First-principles data

1. PtAl (No. 198), V_PtV_Al: PBEsol (remark: the same calculation in r2SCAN missed its lab check on diffusion in compounds) effective formation energy at 300 °C and exact stoichiometry 3.08 eV
2. RhSi (Pnma), Si on Rh's site paired with one Rh vacancy: RPBE (remark: the same calculation in r2SCAN missed its lab check on diffusion in compounds) effective formation energy at 300 °C and exact stoichiometry 4.18 eV
3. Al3Ni (No. 62), Ni_Al-V_Al pair: r2SCAN (remark: this method missed its lab check on diffusion in compounds; its lowest form is Ni vacancy plus 2 × Ni on Al's site) effective formation energy at 300 °C and exact stoichiometry 2.46 eV
4. CoSi (No. 198), Si_Co-V_Co pair: RPBE (remark: the same calculation in r2SCAN missed its lab check on diffusion in compounds) effective formation energy at 300 °C and exact stoichiometry 4.75 eV
5. Zr vacancy on Al-terminated D023 Al3Zr(103), most stable termination, unreconstructed: PBEsol (remark: not checked against measurements; its lowest form is Al vacancy plus Al on Zr's site; this ideal face wouldn't be stable in equilibrium) ΔEf^eff vs. stoichiometric bulk at 300 °C 0.52 eV
6. Si vacancy on the Ca/Si-terminated (001) surface of CrB-type CaSi, ideal, unreconstructed surface: RPBE (remark: not checked against measurements; this ideal face wouldn't be stable in equilibrium) ΔEf^eff vs. stoichiometric bulk at 300 °C 0.05 eV
7. Rh vacancy on the Al/Rh-terminated (110) surface of CsCl-type RhAl, ideal, unreconstructed surface: RPBE (remark: not checked against measurements) ΔEf^eff vs. stoichiometric bulk at 300 °C 0.93 eV
8. adsorbed Al atom on the mixed Al–Sc termination of L1_2-ordered Al3Sc(111), ideal, unreconstructed surface: RPBE (remark: not checked against measurements) ΔEf^eff vs. stoichiometric bulk at 300 °C 0.31 eV
9. Al2Sc (No. 227), native Sc interstitial: PBEsol (remark: not checked against measurements; its lowest form is Sc on Al's site plus Al interstitial) effective formation energy at 300 °C and exact stoichiometry 4.32 eV, binding energy of the complex (isolated defects minus complex) for Sc on Al's site and Al interstitial 0.73 eV
10. vacant Hf site on the Hf/Si-terminated (001) facet of HfSi (structure type FeB), most stable termination, unreconstructed: r2SCAN (remark: not checked against measurements; uses lower magnetic states in which it wasn't relaxed; this ideal face wouldn't be stable in equilibrium) ΔEf^eff vs. stoichiometric bulk at 300 °C 0.71 eV
11. Al monovacancy on the Al termination of D022-type Al3Nb(001), most stable termination, unreconstructed: PBEsol (remark: not checked against measurements; this ideal face wouldn't be stable in equilibrium) ΔEf^eff vs. stoichiometric bulk at 300 °C -0.06 eV
12. PdSi (No. 62), Si_Pd-V_Pd pair: r2SCAN (remark: this method missed its lab check on diffusion in compounds) effective formation energy at 300 °C and exact stoichiometry 2.06 eV